Simulation summary

At the transition-state theory on r2SCAN+rVV10 level, tetrakis(dimethylamido)hafnium adsorbed on a full inhibitor layer of HCOOH (bound by HCOOH + OH* → CHO2* + H2O; 4.1 per nm²) on amorphous SiO2 with 4.1 OH/nm² (1.45 nm² surface unit cell, gas-phase pressure of 10 Pa) (remark: not checked against measurements; one patch of a glass that a learned potential made; the slab has a lower form; with estimated vibrations) shows a log10 of the equilibrium fractional coverage by the intact molecule, ignoring reactions (250 °C) of -10.4.